Compound, Symmetry, Method, avg. NN distance at the Sc site (4 neighbors) [Å]
MgSc2Se2Te2, C2, HSE06, 2.681